Simulation summary

## RbZn2(BO3)Cl2 (space group R32), O vacancy
r²SCAN with HSE06 band edges results
remark: further charges may be stable
(0/+2) CTL above the VBM: 2.24 eV
(0/+2) CTL below the CBM: 3.36 eV

## orthorhombic Sr2LaGaO5 (space group Fmmm, no. 69), Sr-on-La antisite defect
r²SCAN with HSE06 band edges results
(-1/0) CTL above the VBM: 0.83 eV
(-1/0) CTL below the CBM: 4.16 eV

## monoclinic AgInTeSe (space group Cc, no. 9), Pm incorporated on the Ag sublattice
r²SCAN+rVV10 with HSE06 band edges results
remark: further charges may be stable; 4f levels left out
(0/+2) CTL above the VBM: 0.88 eV
(0/+2) CTL below the CBM: 0.04 eV

## monoclinic ordered Hf0.5Zr0.5O2 (space group Pc, no. 7), Al incorporated on the Hf sublattice, ordered arrangement of the alloy atoms
HSE results
(-1/0) CTL above the VBM: 1.04 eV
(-1/0) CTL below the CBM: 4.54 eV

## wurtzite-derived MgGeN2, interstitial N
r²SCAN with HSE06 band edges results
(-1/0) CTL above the VBM: 2.81 eV
(-1/0) CTL below the CBM: 1.33 eV

## hexagonal Ca6GaN5 (space group P63/mcm, no. 193), Li incorporated on the Ca sublattice
r²SCAN with HSE06 band edges results
(-1/0) CTL above the VBM: 0.70 eV
(-1/0) CTL below the CBM: 0.93 eV

## monoclinic BaAs2 (space group Pc, no. 7), Ge incorporated on the As sublattice, at (0.11, 0.49, 0.24), Wyckoff 2a
r²SCAN+rVV10 with HSE06 band edges results
(-1/0) CTL above the VBM: 0.03 eV
(-1/0) CTL below the CBM: 0.79 eV

## tetragonal BiOCl, S incorporated on the Cl sublattice
r²SCAN+rVV10 with HSE06 band edges results
remark: further charges may be stable
(-1/+1) CTL above the VBM: 1.32 eV
(-1/+1) CTL below the CBM: 2.25 eV

## orthorhombic CaTi2O5 (space group Pbam, no. 55), Ti-on-Ca antisite defect
HSE results
remark: further charges may be stable
(+2/+3) CTL above the VBM: 1.15 eV
(+2/+3) CTL below the CBM: 3.14 eV
(+1/+2) CTL above the VBM: 3.46 eV
(+1/+2) CTL below the CBM: 0.83 eV

## monoclinic In2Ti2O7 (space group C2/m, no. 12), Mg incorporated on the In sublattice
r²SCAN with HSE06 band edges results
(-1/0) CTL above the VBM: 1.01 eV
(-1/0) CTL below the CBM: 3.85 eV

## triclinic GeAt4O12 (space group P-1, no. 2), interstitial O
r²SCAN with HSE06 band edges results
(0/+1) CTL above the VBM: 0.87 eV
(0/+1) CTL below the CBM: 2.44 eV
(-2/0) CTL above the VBM: 1.65 eV
(-2/0) CTL below the CBM: 1.65 eV

## rhombohedral YAuS2 (space group R-3m, no. 166), Cr incorporated on the Y sublattice
HSE results
(-1/0) CTL above the VBM: 1.98 eV
(-1/0) CTL below the CBM: 0.77 eV

## sinoite (Si2ON2), Sc incorporated on the Si sublattice
DD-RSH-CAM results
remark: further charges may be stable
(-1/0) CTL above the VBM: 2.00 eV
(-1/0) CTL below the CBM: 6.13 eV

## triclinic Sr3Ge2B6O16 (space group P-1, no. 2), N incorporated on the O sublattice, on the 2i (0.29, 0.96, 0.69) site
HSE results
(0/+1) CTL above the VBM: 1.38 eV
(0/+1) CTL below the CBM: 5.23 eV
(-1/0) CTL above the VBM: 2.39 eV
(-1/0) CTL below the CBM: 4.21 eV

## Mg2TeS (space group P3m1), interstitial S
r²SCAN+rVV10 with HSE06 band edges results
remark: further charges may be stable
(-2/0) CTL above the VBM: 1.20 eV
(-2/0) CTL below the CBM: 1.20 eV

## cubic diamond (C), complex of a B substitutional and a N substitutional
HSE results
(-1/0) CTL above the VBM: 4.79 eV
(-1/0) CTL below the CBM: 0.52 eV